Calculated properties

Formula, Symmetry, Functional, Remark, Net magnetic moment [μB per atom]
Ge4Se9, Pca2_1, r²SCAN+rVV10, -, 0.00
sodium zinc fluoride NaZn2F6, P-31m, r2SCAN meta-GGA, the magnetic order is undecided, 0.11
Tb-Co-Ni compound Tb2Co2Ni15, R-3m, r2SCAN meta-GGA, 4f moments left out, 0.59
copper palladium oxide CuPdO2, Pmmm, r2SCAN meta-GGA, -, 0.00
hafnium titanium oxide Hf15TiO32, Im-3m, r2SCAN meta-GGA, -, 0.00
Sr-Bi compound SrBi2, C2/m, r²SCAN+rVV10, -, 0.00
calcium tungsten fluoride CaWF6, R-3, r2SCAN meta-GGA, the magnetic order is undecided, 0.25
aluminium orthovanadate (AlVO4), C2/m, r²SCAN+U, -, 0.00
SrBa15Te8O40, P1, r²SCANh, -, 0.00
bismuth indium sulfide Bi3InS6, P2_1/m, rev-vdW-DF2, -, 0.00
HoAgTe2, P-421m, r²SCAN+rVV10, 4f moments left out, 0.00
barium strontium niobium oxide BaSr7Nb16O32, Cm, r²SCANh, -, 0.00
ZnBeGe2As4, I-4, r²SCAN+rVV10, -, 0.00
barium tin antimonide Ba2Sn3Sb6, Pnma, r²SCAN+rVV10, -, 0.00
Ce-Co-Al compound CeCoAl, C2/m, r2SCAN meta-GGA, -, 0.00
strontium yttrium zirconium oxide Sr23YZr4O32, Cmmm, r²SCAN0, -, 0.02
Sc12MgCu12Sr11Se36, Imm2, r2SCAN meta-GGA, -, 0.00
palladium zinc tin antimonide PdZn15Sn16Sb32, P-4, HSEsol, -, 0.00
Zn3TeS2, Cc, HSE06 hybrid DFT, -, 0.00
Rb2Mn3S4, Ibam, r²SCAN+rVV10, -, 0.00
V-Co compound V3Co, Fm-3m, r2SCAN meta-GGA, -, 0.20
1T-TiTe2, P-3m1, vdW-DF-cx, -, 0.00
Ba-Ca-Au compound BaCa2Au4, Immm, r2SCAN meta-GGA, -, 0.00
hafnium tungsten oxide HfWO4, P2/c, r2SCAN meta-GGA, -, 0.00
La2Ir3Al, R-3m, r2SCAN meta-GGA, -, 0.00
Sr-Ir-Sn compound Sr3Ir2Sn2, Pbcm, r2SCAN meta-GGA, -, 0.00
Ni7UO2(BO4)2(BO3)2, Pnnm, r²SCAN+U, the magnetic order is undecided, 0.00
Li-Ba-Bi compound Li2BaBi2, I4/mmm, HSEsol, -, 0.00
MnAsSe3, C2/m, r²SCAN+rVV10, -, 0.00
D022 Pd3Nb, -, r2SCAN meta-GGA, -, 0.00
Fe-Co compound Fe9Co7, Pm-3m, r2SCAN meta-GGA, -, 2.41
tavorite LiCrPO4F, -, r²SCAN+U, the magnetic order is undecided, 0.38